Calculated properties

Q: What does r2SCAN+D3(BJ) give for the (110) surface plane of cubic NaO3Cl (thickness t = 9.3 Å)?
A: The conduction band minimum below the vacuum level is 1.1 eV.